With r²SCAN with semicore states, we obtain for an O atom (bonded to 1 Ga and 3 Zn at 1.84 to 2.14 Å) in InGaZnO4 in the amorphous phase (quenched structure 3, no defects) (remark: such values missed their lab check; a learned potential made the glass) a ¹⁷O quadrupolar coupling constant C_Q of -3.90 MHz.